Simulation summary

Calculations on the (010) surface of black P in Cmce (ending in P over P) with r2SCAN+rVV10 yield a work of cleavage of 26.9 meV/Å^2 and a scalar surface stress ½ Tr f (positive if tensile) of -0.2 N/m.
Calculations on the (001) surface of HgNO$_{3}$I in Pnma, no. 62 (terminated by I over 2 O) with r2SCAN+rVV10 yield a work of cleavage of 13.8 meV/Å^2 and a scalar surface stress ½ Tr f (positive if tensile) of 0.1 N/m.
With r2SCAN+rVV10, we obtain for the (0001) surface of RhNi$_{2}$Ba$_{2}$ in R-3m, no. 166 (terminated by Ba over Ni) a work of cleavage of 42.6 meV/Å^2 and a scalar surface stress ½ Tr f (positive if tensile) of -0.3 N/m.
With r2SCAN+rVV10, we obtain for the (001) surface of CuSiO3 in Pmma (ending in O (out of SiO) over Si (out of SiO) and 2 O) a work of cleavage of 39.2 meV/Å^2, a height of occupied surface states above the valence-band maximum (VBM) of 0.15 eV and a scalar surface stress ½ Tr f (positive if tensile) of 0.1 N/m.
Calculations on the (0001) surface of rhombohedral YOCl (terminated by Cl over Y) with r2SCAN+rVV10 yield a work of cleavage of 13.5 meV/Å^2 and a scalar surface stress ½ Tr f (positive if tensile) of 0.0 N/m.
With r2SCAN+rVV10, we obtain for the (001) surface of MnCoS$_{2}$ in P-4m2, no. 115 (terminated by S over CoMn) a work of cleavage of 23.4 meV/Å^2 and a scalar surface stress ½ Tr f (positive if tensile) of 0.3 N/m.